First-principles data

crystal, space group, system, functional, remark, binding energy Eb in the most energetically favorable arrangement identified (positive values indicate attraction) [eV]
Mo (molybdenum), "Im-3m, #229", "W_Mo–F_Mo pair (with F off-center), 108 atoms in the defect-free supercell", PBEsol on rescaled r2SCAN geometries, the same calculation in r2SCAN missed its lab check on indium's pairs in Cu and Ag; may include binding to the vacancy beside F, 0.008